Simulation summary

We ran rev-vdW-DF2 on N(CH3)2 adsorbed on N/Ti-terminated TiN(100) (simulation cell of 1.07 nm² in the surface plane) (remark: not checked against measurements; a forced packing, past saturation) and found that its adsorbate formation energy, averaged over all adsorbates at 6.5/nm², with respect to CH4(g), NH3(g) and H2(g) is 1.97 eV.